Calculated properties

With ωB97M-V/SMD//B3LYP-D4 with no outer waters, we obtain for the aqueous [Hg(NH$_3$)$_3$(H$_2$O)$_2$]²⁺ ion (singlet, trigonal-bipyramidal structure) a HOMO energy of -10.893 eV, a LUMO energy (may be a diffuse state) of 0.144 eV, a continuum solvation energy of -839.1 kJ/mol and a dipole moment (about the center of mass) of 0.73 D.
Calculations on Sb on Al's site in ScAl7N8 (Cm) (an ordered alloy, on the 2a site with 4 N neighbours at a mean 1.91 Å) with HSE06 yield a distance from the Sb atom to its nearest neighbour, N (charge -2) of 2.17 Å and a displacement of the Sb atom from the lattice site (charge -2) of 0.41 Å.
Calculations on the gas-phase reaction Rh(thd)(CO)2 + H2 → RhH(CO)2 + Hthd (thd: 2,2,6,6-tetramethyl-3,5-heptanedionato) with ωB97M-V (remark: not checked against measurements; the saddle lies below the separated products; oxidative addition wasn't searched) yield an activation enthalpy at 298 K (one step, from separated reactants) of 119.2 kJ/mol, a Gibbs energy of activation at 298 K and 1 bar (one step, from separated reactants) of 149 kJ/mol, a Gibbs energy of activation at 500 K and 1 bar (one step, from separated reactants) of 171 kJ/mol, a Gibbs energy of activation at 700 K and 1 bar (one step, from separated reactants) of 194 kJ/mol and an activation entropy at 298 K and 1 bar (one step, from separated reactants) of -100 J/(mol K).
With r2SCAN ΔSCF on r2SCAN+rVV10 geometries, we obtain for a C atom (bonded to H, 2 C and Ru, and to Ti of the surface; C-C 1.44 Å, C-Ru 2.22 Å, C-surface Ti 2.52 Å) of intact adsorbed RuCp2 on clean C54 TiSi$_2$(001) surface (θ = 0.64 nm⁻²) (remark: its lab check passed, but had no case like this; the thin slab distorts; the surface is metastable, as it has a lower form; partly dissociated, with a bond stretched by over 18%) a core-level C 1s binding energy (from the Fermi level, calibrated to one measured line) of 285.15 eV.
With binary-encounter-Bethe (BEB) theory on Hartree-Fock orbitals with an ωB97M-V threshold, we obtain for gaseous NbOF2 (name: difluorooxoniobium) (remark: not checked against measurements; Hartree-Fock's electronic state may differ from DFT's) a peak total electron-impact ionization cross section of 6.90 Å² and an electron energy at the peak of the ionization cross section of 106 eV.
Calculations on In on Si's site at the single Shockley stacking fault (3,1) on (0001) in SiC (P63mc) (4H polytype, Zhdanov numbers counted towards the Si face, charge -1) with r2SCAN (VASP) yield a Bader charge of In (on the site nearest the fault plane) of 1.2 e, a shortest In-C distance (on the site nearest the fault plane) of 2.119 Å, a displacement of In off its site (on the site nearest the fault plane) of 0.01 Å, a Bader charge of In (far from the fault) of 1.2 e, a shortest In-C distance (far from the fault) of 2.121 Å and a displacement of In off its site (far from the fault) of 0.01 Å.
Calculations on Lu6Ni2Sn (Immm) (r2SCAN structure, axes a < b < c) with HSE06 yield a mean Fermi velocity of 2.54 ×10⁵ m/s.
Calculations on the gas-phase reaction Si(CH3)3(OC(CF3)(CHC(CF3)(O))) → Hhfac + Si(CH2)(CH3)2 (Hhfac: hexafluoroacetylacetone (enol)) with CCSD(T)//PBE0-D3(BJ) (remark: not checked against measurements) yield a reaction enthalpy at 298 K of 294.6 kJ/mol.
Calculations on rutile-type TiO$_2$ ((110) film clamped to the lattice of RuO2, space group Cmm2, the ideal rutile cell's axes a ≤ b, single domain at 0 K and fixed strain) with r2SCAN+rVV10 with PBEsol's Born charges and ε∞ (remark: this method missed its lab check; the cell is polar, so this may be a frozen ferroelectric's response; undoped rutile TiO2 comes out much too soft) yield a lowest principal static permittivity of 92.8, a middle principal static permittivity of 95.2 and a highest principal static permittivity of 172.
With HSE06//r2SCAN+rVV10, we obtain for initially bare Si0.5Ge0.5(100), with buckled dimers (p(2×2)), after adsorbing 9.8 F per nm² (1.23 nm² cell) (remark: a rebuilt layer, which a real surface needn't reach; one random arrangement of the alloy; r2SCAN+rVV10 missed its lab check on level shifts) a highest occupied level of the slab's upper half (relative to vacuum) of -6.48 eV and a lowest unoccupied level of the slab's upper half (relative to vacuum) of -5.07 eV.
Calculations on polar orthorhombic (Pca21) Hf$_{0.5}$Zr$_{0.5}$O$_2$ with Al on 12.5% of the cation sites and Nb on 12.5% of the cation sites (relaxed lattice parameters and positions (zero stress), one Hf$_{12}$Zr$_{12}$Al$_4$Nb$_4$O$_{64}$ SQS, no configurational averaging) with r2SCAN+rVV10 yield an effective coordination number of Al of 5.4, a mean bond length of Al of 1.929 Å, an effective coordination number of Hf of 6.4, a mean bond length of Hf of 2.112 Å, an effective coordination number of Zr of 6.3 and a mean bond length of Zr of 2.122 Å.
Calculations on Sc/Nb co-doped tetragonal ZrO$_2$ (P42/nmc) with 6.25% Sc and 6.25% Nb on the cation sites (relaxed lattice parameters and positions (zero stress), one Zr$_{28}$Sc$_2$Nb$_2$O$_{64}$ SQS, no configurational averaging) with r2SCAN+rVV10 (remark: not checked against measurements) yield a mean optical permittivity of 5.15.